[r²SCAN] Ga3N2As (P3m1), -1% biaxial strain parallel to (0001): unit-cell edge length a = 3.405 Å, lattice parameter c = 8.695 Å, density = 5.938 g/cm³, ⟨dNN⟩ = 2.027 Å, minimum distance from N to its nearest neighbors = 1.945 Å, longest N bond length in the first coordination shell = 2.047 Å
[r²SCAN] HfZrSn2Se8, sheet, on the lattice of HfZrSn2S8: ⟨dNN⟩ = 2.642 Å, vertical distance between the top and bottom atoms = 3.444 Å, ⟨d⟩ from the Se site to its 3 NNs = 2.671 Å
[optB86b-vdW] Ge2N2O (Cc), uniaxial strain ∥ [010]: -0.5%: computed E_gap = 2.5 eV
[GGA-PBE] hcp iron (P6_3/mmc), uniaxial strain ∥ [11-20]: -1.5% (remark: doubtful): minimum optical phonon frequency ω_min at the Γ point (imaginary modes negative) = 234.1 cm⁻¹
[rSCAN] PdTeSe (P3m1), +3% biaxial strain in the (0001) plane: DOS within ~0.2 eV of EF = 0.429 states/eV per atom
[SevenNet-l3i5 (machine-learned potential)] hafnium zirconium nitride HfZr2N3 (P-3m1), -3% biaxial strain parallel to (0001): average volume per atom = 12 A^3/atom
[GLLB-SC] BaMgF2Br2 (Cm), in the BaMgF2Cl2 lattice (remark: doubtful): mh* (harmonic average over directions) = 1.157 m₀
[WC] FePb2TaO6 (Fm-3m), +2% biaxial strain in the (111) plane (remark: doubtful): total magnetic moment per atom = 0.5 μB/atom